At the PBEsol on r²SCAN+rVV10 geometries level, a free-standing (-201) film of 6 cation layers cut from β (C2/m) Ga2O3 (indexed on a 12.2 × 3.0 × 5.8 Å cell, 2×1 cell, with 1 H2O taken up on each face per 45 Å² cell) (remark: not checked against measurements) shows an energy relative to the bulk β (C2/m) phase and free H2O at 0 K of 101.9 meV per cation.